Calculated properties

Formula & Case & Theory & Remark & Result \\
\hline
Zr(NMe2)4 adsorbed on a free sheet of graphene & 0.77 intact molecules per nm² & r²SCAN+rVV10 & - & shortest nonbonded distance from H of the adsorbed species to C of the substrate surface 2.81 Å; maximum change in Zr–N bond length upon adsorption 0.016 Å \\
HCl/TaC(100) adsorption system with a bare substrate & 0.78 intact molecules per nm² & r²SCAN+rVV10 & at best metastable, as a reacted form is lower in r2SCAN+rVV10 & shortest nonbonded distance from H of the adsorbed species to C of the substrate surface 1.90 Å; maximum change in Cl–H bond length upon adsorption 0.054 Å \\